{"compound": "Sc4TiAs5", "system": "(100) film, about 8 Å thick ({310} on the underlying cubic axes), with Lu for the outermost Sc", "method": "r2SCAN", "electronic DOS in a window of about ±0.2 eV centered on the Fermi energy [states/eV per atom]": 0.376}
{"compound": "monoclinic Sb6ScY5", "space_group": "C2/m", "system": "neutral vacancy on the yttrium sublattice (V_Y) (site 1 of 3), 36-atom supercell, referenced to the pure elements", "method": "vdW-DF2", "remark": "doubtful: it includes the strain energy of another functional's geometry", "defect formation energy [eV]": 3.72}
{"compound": "orthorhombic CaCu2O3", "space_group": "Pmmn", "system": "chromium dopant on a calcium site (Cr_Ca), sublattice concentration 1/8", "method": "r2SCAN", "spin polarization around the Fermi energy [%]": 3.22, "largest local magnetic moment (spin contribution) [μB]": 2.508}
{"compound": "monoclinic C6Mo2Ti3W", "space_group": "C2/m", "system": "(110) slab, 8.6 Å thick", "method": "optB88-vdW", "E_vac − E_F [eV]": 4.18}
{"compound": "Y5Ir2Pb", "space_group": "Fmmm", "method": "r2SCAN", "lattice parameter along the a axis [Å]": 11.01, "b lattice parameter [Å]": 11.01, "lattice parameter c [Å]": 13.62}
{"compound": "NbB2", "space_group": "P-3m1", "system": "V substituting for Nb, 1 in 18", "method": "r2SCAN", "electronic DOS in a window of about ±0.4 eV centered on the Fermi energy [states/eV per atom]": 0.342}
{"compound": "InGaSb2", "space_group": "C222", "system": "Cd substituting for In, 1 in 8", "method": "vdW-DF-cx", "remark": "doubtful: it includes the strain energy of another functional's geometry", "substitutional energy [eV]": 0.12}
{"compound": "SrRuRhP2", "space_group": "I-4m2", "system": "(100) surface, 7.9 Å film", "method": "HSE03", "E_vac − E_F [eV]": 4.21}
{"compound": "orthorhombic AlIr5", "space_group": "Cmmm", "system": "silver dopant on an iridium site (Ag_Ir) (site 1 of 3), sublattice concentration 1/30", "method": "HSE06", "substitutional energy [eV]": 1.54}
{"compound": "tetragonal Au2GaLaSi", "space_group": "P4/nmm", "system": "(100) slab, 8.7 Å thick", "method": "HISS", "electronic DOS in a window of about ±0.2 eV centered on the Fermi energy [states/eV per atom]": 0.457}
{"compound": "chalcopyrite CuInS2", "space_group": "I-42d", "system": "molybdenum dopant on a copper site (Mo_Cu), x_Mo = 12.5%", "method": "r2SCAN", "lattice parameter along the a axis [Å]": 5.580, "lattice parameter c [Å]": 11.12, "average nearest-neighbor distance at the 4-coordinate dopant site [Å]": 2.312, "change in cell volume per atom [%]": 2.057}
{"compound": "hexagonal Co6IrPt", "space_group": "P-6m2", "system": "neutral vacancy on the cobalt sublattice (V_Co) (site 1 of 2), 24-atom supercell, referenced to the pure elements", "method": "r2SCAN", "defect formation energy [eV]": 1.73}
{"compound": "hexagonal PRhTi", "space_group": "P-62m", "system": "(10-10) slab, 10.8 Å thick", "method": "vdW-DF-cx", "remark": "doubtful: it includes the strain energy of another functional's geometry", "surface formation energy [J/m²]": 2.76}
{"compound": "orthorhombic ordered Si0.5Ge0.3Sn0.2", "space_group": "Imm2", "system": "neutral silicon-on-germanium antisite (Si_Ge) (site 3 of 3), 30-atom supercell, referenced to the pure elements", "method": "r2SCAN", "defect formation energy [eV]": 0.05}
{"compound": "tetragonal Co4Cu3NiP4", "space_group": "I-42m", "method": "PET-OMat-S (machine-learned potential)", "S-wave velocity of the polycrystalline material [km s⁻¹]": 2.181, "Debye temperature from elastic wave velocities [K]": 327.3}
{"compound": "TiNbWN3", "space_group": "P3m1", "system": "neutral N vacancy (next to 3 Nb and 3 W), 24-atom cell, from the pure elements", "method": "PBEsol", "defect formation energy [eV]": 3.86}